* PdSi [Pnma], stoichiometric crystal: RPBE + transition-state theory with r2SCAN vibrations (remark: the same calculation in r2SCAN missed its lab check on diffusion in compounds; a lower path may exist) Arrhenius activation energy at 300 °C of the net-transport (not tracer) diffusivity of Pd (along c) 2.19 eV, log10 of the net-transport (not tracer) diffusivity of Pd in cm²/s at 100 °C (along c) -31.3, log10 of the net-transport (not tracer) diffusivity of Pd in cm²/s at 300 °C (along c) -21.0, log10 of the net-transport (not tracer) diffusivity of Pd in cm²/s at 400 °C (along c) -18.1